Simulation summary

When DyRhIn$_{5}$(100) surface (P4/mmm) (DyRhIn$_{2}$ termination above 3 In) is calculated with r2SCAN, the work function is 4.09 eV. We ran r2SCAN on La$_{3}$Ga$_{5}$TaO$_{14}$(10$\bar{1}$1) surface (P321) (Ga termination above 2 O) and found that its work function is 3.52 eV. When the (10-1) surface of Sc6GeTe5 (C2/m) (ending in Sc over Sc4GeTe5) is calculated with r2SCAN, the work function is 3.44 eV. When Y$_{6}$Bi$_{2}$SbTe$_{3}$(001) surface (C2/m) (a half-occupied layer of Bi termination above Y) is calculated with r2SCAN+rVV10, the work function is 3.62 eV. We ran r2SCAN on filled skutterudite EuFe$_{4}$P$_{12}$(211) surface (Fe (out of EuFe$_{2}$) termination above P) and found that its work function is 4.49 eV. We ran r2SCAN+rVV10 on LaScSb(101) surface (I4/mmm) (a half-occupied layer of Sc termination above La) and found that its work function is 2.91 eV. When filled skutterudite LaPt$_{4}$Ge$_{12}$(100) surface (4 Ge termination above 4 Pt) is calculated with r2SCAN, the work function is 4.75 eV. When ErMn$_{2}$Si$_{2}$(001) surface (I4/mmm) (a half-occupied layer of Er termination above Si) is calculated with r2SCAN, the work function is 3.03 eV. When the (10-11) surface of Y10Ge3Sb3 (P-62m) (ending in half a plane of Y over Sb) is calculated with r2SCAN, the work function is 3.13 eV. When Ni$_{3}$GeS$_{4}$(100) surface (C2) (NiGe termination above S) is calculated with r2SCAN, the work function is 4.49 eV. When TaPtTe$_{5}$(010) surface (Cmcm) (Te termination above 2 Te) is calculated with r2SCAN+rVV10, the work function is 4.87 eV. When the (0001) surface of V3GaC2 (P63/mmc) (ending in Ga over V) is calculated with r2SCAN, the work function is 4.38 eV. We ran r2SCAN on Y$_{2}$Co$_{3}$Al$_{9}$(100) surface (Cmcm) (CoAl$_{2}$ termination above Y) and found that its work function is 4.03 eV. We ran r2SCAN+rVV10 on La$_{2}$Fe$_{2}$I(10$\bar{1}$3) surface (P6$_{3}$/mmc) (LaFe termination above LaFe and I) and found that its work function is 2.89 eV. We ran r2SCAN on Ta$_{6}$Mo$_{5}$Mn(101) surface (Immm) (a half-occupied layer of MoMn termination above 2 Ta) and found that its work function is 4.06 eV. We ran r2SCAN on PrRh$_{3}$C(100) surface (Pm$\bar{3}$m) (PrRh termination above Rh$_{2}$C) and found that its work function is 3.15 eV.